Simulation summary

[r²SCAN] GaAlAs2 (P-4m2) with S on 6.25% of the As sites (1.4×10²¹ cm⁻³), ordered alloy, periodic array of neutral dopants, at the undoped r2SCAN lattice, no spin-orbit coupling (remark: not checked against measurements): number of free electrons per dopant = 1
[binary-encounter-Bethe (BEB) theory on G0W0 levels//ωB97X-D3(BJ)] gaseous GaMe2(OAc), name: (acetato)dimethylgallium (remark: not checked against measurements): electron-impact ionization rate coefficient (Maxwellian electrons, kT = 2 eV) = 2.7e-16 m³/s, electron-impact ionization rate coefficient (Maxwellian electrons, kT = 3 eV) = 2.5e-15 m³/s, electron-impact ionization rate coefficient (Maxwellian electrons, kT = 5 eV) = 1.9e-14 m³/s, electron-impact ionization rate coefficient (Maxwellian electrons, kT = 10 eV) = 1.1e-13 m³/s
[HSE06] Ge on Ga's site with added H near the interface of SiO2 on the polar faces of GaN, 3.2 Å into the GaN from interface 1, the Ga face, (0001), of GaN against SiO2 (remark: one site in one model; not checked against measurements): passivation reaction energy (negative if exothermic) exchanging atoms with H2 molecules (Fermi level at mid-gap of GaN) = 0.70 eV
[r2SCAN+rVV10] KNbO3 with the perovskite structure, (111) film at 0% biaxial strain, space group Cm, pseudocubic axes a ≤ b ≤ c (remark: not checked against measurements; functionals give different space groups): lattice constant a = 3.998 Å, lattice constant b = 4.011 Å, lattice constant c = 4.011 Å, volume per formula unit = 64.31 Å³, mean bond angle at the anions that join octahedra = 171.6 degrees, largest deviation of a cell angle from 90° = 0.1 degrees
[HSE06] an O vacancy near the interface of SiO2 on Si0.75Ge0.25(110) strained to Si, 4.3 Å into the amorphous SiO2 from interface 1, at a site bonded to 2 Si (remark: one site in one model; this method missed its lab check): effective correlation energy U (charge +1) = -2.12 eV
[r2SCAN+rVV10] restructured, hydroxylated tetragonal-phase SrTiO3(001) slab, SrO-terminated, with OH bridging pairs of Sr and lattice OH, with 5.0 HF per square nanometre adsorbed, simulation cell with a 1.21 nm² cross-section parallel to the surface (remark: a rebuilt layer, which a real surface needn't reach): mean Bader charge before the modification (surface Ti bonded to 1 F of the added atoms) = 2.33 e, mean Bader charge after the modification (surface Ti bonded to 1 F of the added atoms) = 2.32 e, mean length of the intact back bonds to O before the modification (surface Ti bonded to 1 F of the added atoms) = 1.930 Å, mean length of the intact back bonds to O after the modification (surface Ti bonded to 1 F of the added atoms) = 1.924 Å
[r2SCAN+rVV10] α-cristobalite SiO2(101) with 4.9 Q³ silanols/nm², surface O atom (bonded to Si, and to W of the adsorbate; 0.3 Å below the adsorbate-free surface's top heavy atom) beside the adsorbed product of the step O-WCl4* + H2S → O-WCl3(SH)* + HCl (earlier: WCl5 binds at O-H and loses Cl as HCl), at a coverage of 0.61/nm² (remark: the product may have lower forms): bond length O-Si = 1.66 Å, bond length O-W (to the adsorbate) = 1.81 Å
[TASK] interstitial H near the Si(110)/SiO2 interface, on the a-SiO2 side, 3.0 Å from interface 2, bonds: 1 O at charge +1, 1 Si at charge -1 (remark: one site in one model; its rebonding leaves an atom further out short of a bond; the H stays a proton, with its electrons on the stack's own atoms; its depth differs with its charge; the same calculation in HSE06 missed its lab check): effective correlation energy U (charge 0) = -0.26 eV
[transition-state theory with Eckart tunneling on ωB97M-V//ωB97X-D3(BJ)] the gas-phase oxidative addition Rh(C2H4)2(acac) + GeH4 → RhH(C2H4)2(GeH3)(acac), acac: acetylacetonate (remark: this method missed its lab check on rates; may be far slower at low pressure): log10 of the rate constant in cm³ molecule⁻¹ s⁻¹ (100 °C, high-pressure limit) = -18.9, log10 of the rate constant in cm³ molecule⁻¹ s⁻¹ (200 °C, high-pressure limit) = -17.7, log10 of the rate constant in cm³ molecule⁻¹ s⁻¹ (300 °C, high-pressure limit) = -17.0, log10 of the rate constant in cm³ molecule⁻¹ s⁻¹ (400 °C, high-pressure limit) = -16.4
[r²SCAN] zinc-blende SiGe in F-43m, P on Si's site next to a vacancy of Si, an ordered alloy, net spin 1 μB at charge -2 and 0 μB at charge -3 (remark: the same atoms are lower as another defect; one charge would lose its carrier to a band; such barriers missed their lab check, and real ones can be far lower): Marcus capture barrier (electron capture at charge -2) = 0.10 eV, Marcus capture barrier (hole capture at charge -3) = 1.65 eV
[PBEsol on r2SCAN geometries] copper dialuminide (CuAl2) in I4/mcm, No. 140, Nb in solid solution, rich limits from the elemental reference phases or the onset of spontaneous vacancy formation, neglecting secondary compound phases (remark: the same calculation in r2SCAN missed its lab check): equilibrium activation energy of diffusion by Al vacancies, from its most stable site (Cu-rich) = 1.93 eV, equilibrium activation energy of diffusion by Al vacancies, from its most stable site (Al-rich) = 2.19 eV
[PBEsol on r2SCAN geometries] extra Tl atom in porous OSG (SiCOH) with CH3:Si = 2:3, q = +2, EF = Eg/2 above the VBM, average of the lowest-energy sites of all cells (remark: not checked against measurements; the glass is a bond-switching model): solution energy (against bulk Tl) = 4.80 eV, solution energy (against a free Tl atom) = 2.41 eV
[ωB97M(2) with measured sublimation enthalpies] reaction Pt(CH3)3Cp(g) + 23 H2O2(g) → Pt(s) + 8 CO2(g) + 30 H2O(g) (remark: the same calculation in ωB97M-V missed its lab check): reaction enthalpy at 298 K = -77.78 eV
[PBEsol on HSE06 geometries] theta-aluminium oxide in C2/m, No. 12, F-Mg pair (F_O–Mg_Al), charge -1, spin 1/2, on the O site with 3 Al at a mean 1.83 Å and the Al site with 6 O at a mean 1.93 Å, about C1 symmetry, nucleus: Al with 6 O at 1.78 to 2.04 Å, 3.23 Å from the atom with the most spin (remark: this charge is never the stable one; the isotropic part lacks core polarization): isotropic ²⁷Al hyperfine coupling a = 84.1 MHz, axial ²⁷Al hyperfine coupling b (A∥ = a + 2b) = 2.10 MHz
[LAK on r2SCAN geometries] amorphous indium gallium zinc oxide with an atomic ratio of In:Ga:Zn = 1:3:6, Zn atom (bonded to 4 O; 2.86 Å from the defect) at an O vacancy (charge +2; the missing O was bonded to 1 In and 3 Zn; nearest metals Zn at 2.0 Å, Zn at 2.0 Å, In at 2.4 Å, Zn at 2.5 Å and Zn at 2.9 Å) (remark: such values missed their lab check; a learned potential made the glass): quadrupole coupling C_Q of ⁶⁷Zn = -31.3 MHz
[RPBE on r2SCAN geometries] zirconium(IV) carbide (ZrC) in Fm-3m, No. 225, substitutional Au impurity at the Zr site, rich limits from the elemental reference phases or the onset of spontaneous vacancy formation, neglecting secondary compound phases (remark: not checked against measurements): solution energy (Zr-rich, Au from bulk Au) = 5.82 eV, solution energy (C-rich, Au from bulk Au) = 4.94 eV
[PBEsol on HSE06 geometries] 4H-SiC in P63mc, B on C's site next to S on C's site, 4H polytype, charge 0, spin 1/2, on the hexagonal site of C and the quasi-cubic site of C, about C1 symmetry, nucleus: Si with 4 C at 1.88 to 1.90 Å, 2.73 Å from the atom with the most spin (remark: probably depends on the cell's size; the isotropic part lacks core polarization): isotropic ²⁹Si hyperfine coupling a = 1.76 MHz, axial ²⁹Si hyperfine coupling b (A∥ = a + 2b) = -2.13 MHz
[HSE06//r2SCAN+rVV10] amorphous Si2N2O surface carrying 1.7 NH2, 3.4 OH and 3.4 NH per nm², with 0.8 HF per nm² adsorbed, removal of one surface atom as H2O(g), simulation cell with a 1.18 nm² cross-section parallel to the surface (remark: not checked against measurements; a rebuilt layer, which a real surface needn't reach; an upper bound; one patch of a glass that a learned potential made; the starting surface has a lower form): removal energy (at the easiest site found, with any ligands taken from the surface) = 3.48 eV
[HSE06] monoclinic ZrO2 in P21/c, Mn on Zr's site, charge -1, spin 2, about C1 symmetry, nucleus: Zr with 7 O at 2.06 to 2.31 Å, 3.3 Å from the atom with the most spin (remark: hardly checked against measurements for such a metal; the isotropic part is numerically unsure by about 3 MHz; the isotropic part lacks core polarization): principal ⁹¹Zr hyperfine value (smallest in size) = -1.28 MHz, principal ⁹¹Zr hyperfine value (middle in size) = -1.69 MHz, principal ⁹¹Zr hyperfine value (largest in size) = -2.45 MHz
[ωB97X-D3(BJ)] gaseous Nb(CH3O)(CH3)3Cl: dipole moment = 4.54 D
[r²SCAN] amorphous indium gallium zinc oxide with an atomic ratio of In:Ga:Zn = 1:4:1, Ga atom (bonded to 5 O; to 6 O without the defect; 3.14 Å from the defect) at interstitial H (charge +1; as a hydroxyl; nearest metals Ga at 2.3 Å, Ga at 2.4 Å, Ga at 2.7 Å, Ga at 3.0 Å and Ga at 3.0 Å) (remark: such values missed their lab check; a learned potential made the glass): quadrupole coupling C_Q of ⁷¹Ga = 21.2 MHz, field-gradient asymmetry η = 0.21
[HISS] zinc blende gallium monoarsenide in F-43m, No. 216, Se-vacancy pair (Se_As–V_As), net spin moment: 1 μB for charge +1, 0 μB for charge 0 (remark: one charge is never the lowest (negative U); one vibration describes it poorly; such values missed their lab check): effective phonon energy (charge +1, along the +1/0 configuration coordinate) = 10 meV, Huang Rhys factor (charge 0, from the geometry of charge +1) = 42, effective phonon energy (charge 0, along the +1/0 configuration coordinate) = 11 meV, emission width at 0 K (electron capture at charge +1) = 0.08 eV
[PBEsol] GaN with dual cation substitution by Li (4.17%) and Ta (4.17%) in the layered-hexagonal (h-BN-type) phase, layers held planar, zero pressure, one Ga44Li2Ta2N48 SQS (remark: not checked against measurements): energy relative to the wurtzite phase = 364.7 meV per formula unit
[HSE06] cubic diamond (carbon), Ge-vacancy complex (Ge_C–V_C), charge -1, spin 1/2, about C2h symmetry, nucleus: Ge with 6 C at 2.00 to 2.02 Å, part of the defect, 2.02 Å from the atom with the most spin (remark: the isotropic part lacks core polarization): principal ⁷³Ge hyperfine value (smallest in size) = 48.9 MHz, principal ⁷³Ge hyperfine value (middle in size) = 51.2 MHz, principal ⁷³Ge hyperfine value (largest in size) = 52.8 MHz